CaFePN in P4/nmm, #129, Na substituting for Ca, on 1 of 8 sublattice sites
functional: GGA-PBEsol
density of states N(E) averaged over approximately EF ± 0.4 eV: 0.348 states/eV per atom

ordered Pt2AgSe3.75S0.25 in Pm, #6
functional: GGA-PBEsol
density of states N(E) averaged over approximately EF ± 0.4 eV: 0.445 states/eV per atom

MnFeCo3PtNi2 in P2/m
functional: AM05+SOC
density of states N(E) averaged over approximately EF ± 0.4 eV: 1.190 states/eV per atom
highest spin moment of any atom: 3.184 Bohr magnetons
maximum absolute site-resolved orbital moment m_orb: 0.079 Bohr magnetons

Mn6BGe2 in P-62m, #189, neutral vacant Mn site (14-fold site), cell size N_atoms = 27
functional: HSE06
density of states N(E) averaged over approximately EF ± 0.4 eV: 0.333 states/eV per atom
spin polarization around the Fermi energy: -34.46 %
total spin magnetic moment of the cell: 57.88 Bohr magnetons
highest spin moment of any atom: 3.850 Bohr magnetons

TaCuGe2 in P4/nmm, neutral Ta vacancy, 32-atom cell
functional: BLYP
density of states N(E) averaged over approximately EF ± 0.4 eV: 0.274 states/eV per atom

HfCoSi in Pnma
functional: HSE06
density of states N(E) averaged over approximately EF ± 0.4 eV: 0.463 states/eV per atom

Ti2CrAg in P4/mmm, Fe substituting for Cr, 25% Fe
functional: r²SCAN
density of states N(E) averaged over approximately EF ± 0.4 eV: 0.889 states/eV per atom

TaPd5Zn4 in P4/mmm, neutral Ta vacancy, 40-atom cell
functional: HSE06
density of states N(E) averaged over approximately EF ± 0.4 eV: 0.268 states/eV per atom